Compound & Space group & Case & Theory & Remark & Result & experiment \\
\hline
HfMo & Pm-3m, No. 221 & - & PBE & - & mass per unit volume 12.40 g/cm^3; cohesive energy (E$_{coh}$) 6.32 eV atom⁻¹; density of states at the Fermi level 1.92 per eV per atom & - \\
Tl$_2$HfS$_3$ & C2/m, No. 12 & - & r2SCAN & - & formation energy from the elements -1.13 eV atom⁻¹ & - \\
Ni3Pt & Pnma & - & r2SCAN & - & mass per unit volume 12.81 g/cm^3; energy above the lowest-energy combination of other phases 32 meV atom⁻¹; cohesive energy (E$_{coh}$) 4.97 eV atom⁻¹; density of states at the Fermi level 0.73 per eV per atom & - \\
InI & Pm-3m & - & r2SCAN+rVV10 & - & net magnetic moment μ 0.00 μB/atom & - \\
beta-caesium lead bromide & - & - & r2SCAN+rVV10 & - & Pb-s weight at the VB edge 27 % & - \\
MoCoP & Pnma, No. 62 & - & r2SCAN & - & shear modulus μ 131 GPa; elastic modulus (E) 338 GPa & - \\
WMoF6 & P4/mmm & - & r2SCANh & - & calculated E$_g$^dir 2.89 eV; mass per unit volume 4.80 g/cm^3 & - \\
Y$_2$Mg$_2$Ru & I4/mmm, No. 139 & - & r2SCAN & - & atomic volume 23.9 Å3/atom & - \\
Hf$_4$H$_7$ & P-43m, No. 215 & - & r2SCAN & - & net magnetic moment μ 0.00 μB/atom & - \\
LiVO$_2$F$_2$ & I4$_1$md, No. 109 & - & r2SCAN+rVV10, harmonic & - & frequency of the lowest-lying optic mode at the Brillouin-zone centre (r²SCAN, imaginary taken as negative) 118 1/cm; highest optical phonon frequency at the Gamma point calculated with r2SCAN without LO/TO splitting 934 1/cm; lowest r2SCAN vibrational frequency among modes that double the unit cell (negative for an imaginary mode) 72 1/cm; wavenumber of the largest imaginary mode at the r²SCAN level (written as negative, 0 if absent) 0 1/cm; maximum phonon frequency (r2SCAN) 934 1/cm; r2SCAN phonon frequency averaged over all modes 383 1/cm & - \\
titanium(IV) oxide & I4/mmm, No. 139 & - & r2SCANh & - & calculated band gap 2.92 eV & TiO2 (anatase, I41/amd): band gap = 3.3 eV (approximate value) \\
CsBiOF2 & Pnma & - & r2SCAN & - & net magnetic moment μ 0.00 μB/atom & - \\
TlSbTe2 & R-3m & - & r2SCAN & - & mass per unit volume 7.05 g/cm^3; energy above the lowest-energy combination of other phases -24 meV atom⁻¹; cohesive energy (E$_{coh}$) 2.54 eV atom⁻¹ & density = 7.34 g/cm³ (X-ray density) \\
Li$_2$Ni$_3$I$_2$O$_{12}$ & R-3, No. 148 & - & r2SCAN & - & atomic volume 9.7 Å3/atom & - \\
HgIr$_2$S$_4$ & Fd-3m, No. 227 & - & r2SCAN & - & formation energy from the elements -0.47 eV atom⁻¹ & - \\
Cs$_3$LiPb$_4$ & Cmcm, No. 63 & - & r2SCAN & - & mass per unit volume 5.38 g/cm^3; cohesive energy (E$_{coh}$) 2.24 eV atom⁻¹ & - \\
CsTlSn$_2$Te$_6$ & P1, No. 1 & temperature: 200 & r2SCAN & - & κ$_{ph}$ ∥ c (200 K, BTE, r2SCAN) 0.24 W m-1 K-1 & - \\
wurtzite iron mononitride & - & - & PBE & - & mass per unit volume 6.11 g/cm^3; energy above the lowest-energy combination of other phases 114 meV atom⁻¹; cohesive energy (E$_{coh}$) 5.11 eV atom⁻¹; density of states at the Fermi level 0.59 per eV per atom & - \\
K$_2$ThO$_3$ & C2/c, No. 15 & - & PBE & - & formation energy from the elements -2.52 eV atom⁻¹ & - \\
Zr$_4$Cu$_3$ & R-3m, No. 166 & - & r2SCAN & - & maximum local magnetic moment 0.50 μ_B; saturation magnetic polarisation J$_s$ 0.19 T; spin polarization ratio at the Fermi energy (absolute value) 7 %; energy by which FM order is favored over the best competing order 4 meV per magnetic atom & - \\
LiPd$_2$F$_5$ & I4$_1$/amd, No. 141 & - & r2SCAN & - & formation energy from the elements -1.76 eV atom⁻¹ & - \\
Na$_3$SnNb$_2$N$_5$ & R3m, No. 160 & - & r2SCAN & - & net magnetic moment μ 0.00 μB/atom & - \\
Pb6SiO8 & F-43m & - & HSE06 & - & calculated band gap 3.12 eV & - \\
bismuth vanadium tetraoxide & Cmc2$_1$, No. 36 & - & PBE & - & calculated band gap 2.07 eV & - \\
cubic LaMn$_7$O$_{12}$ & - & double counting: following, kelvin: 600 & PBEsol+DMFT at 600 K, paramagnetic & - & E$_g$ (DMFT, paramagnetic) 0.0 eV; maximum single-axis long-lived local moment of the paramagnetic phase from DMFT 4.0 μ_B; largest equal-time local moment along one axis in DMFT 4.03 μ_B & - \\
Cs$_2$CrTiCl$_6$ & P2$_1$/c, No. 14 & - & r2SCAN+U & the magnetic order is undecided & net magnetic moment μ 0.20 μB/atom & - \\
RuTaO4 & Cmmm & - & r2SCAN & the magnetic order is undecided & net magnetic moment μ 0.17 μB/atom & - \\
PbCdOCl$_2$ & P2$_1$/m, No. 11 & - & r2SCAN & - & mass per unit volume 5.46 g/cm^3; energy above the lowest-energy combination of other phases 2 meV atom⁻¹; cohesive energy (E$_{coh}$) 3.25 eV atom⁻¹ & - \\
Nb$_7$B$_2$C$_6$ & P-3m1, No. 164 & - & r2SCAN & - & formation energy from the elements -0.66 eV atom⁻¹ & - \\
NiCrO(AsO$_4$) & C2/c, No. 15 & - & r2SCAN+U & - & net magnetic moment μ 0.12 μB/atom & - \\
Cs$_2$VAs$_2$ & Ibam, No. 72 & double counting: following, kelvin: 600 & PBEsol+DMFT at 600 K & - & proportion of states on the magnetic ions at that gap's poorer edge 0.0 % & - \\
Sr$_4$Cu$_3$MnO$_9$ & Pm-3n, No. 223 & share: 10 & HSE06 with 10% exact exchange & - & HSE06 bandgap (10% HF exchange) 0.38 eV & - \\